Simulation summary

Compound	Space group	System	Method	Remark	Result
monoclinic YCd4O(BO3)3	Cm	-	r²SCAN	has imaginary modes	most negative vibrational frequency of the lattice -22 1/cm; frequency of the highest phonon mode 1351 1/cm; highest Γ-point LO phonon wavenumber 1351 1/cm
triclinic Co3Cr4(PO4)6	P-1	-	HSE	-	high-frequency relative permittivity 3.35; refractive index (RI) 1.83; optical birefringence 0.045; below-bandgap Fresnel reflectance 0.086; electronic polarizability 42.0 Å³ per formula unit
orthorhombic dysprosium aluminate	-	-	r²SCAN	-	Froehlich coupling parameter of the electron polaron 3.59; polaronic binding energy of a conduction electron 292 meV; electron polaron mass 4.2 m₀; hole Fröhlich coupling constant 3.97; hole polaron binding energy 326 meV; polaronic hole mass 7.2 m₀
BaCdPF	P4/nmm	at 300 K	r²SCAN	-	lattice thermal conductivity κL 4.3 W/(m·K); isotopically pure lattice thermal conductivity 4.3 W/(m·K); κ_lat (grain size 100 nm) 2.9 W/(m·K); lattice thermal diffusivity (D_lat) 2.5 mm²/s; constant-volume volumetric heat capacity ρc_v 1.74 MJ/(m³ K); heat-capacity-weighted anharmonic phonon linewidth as a percentage of frequency 2.1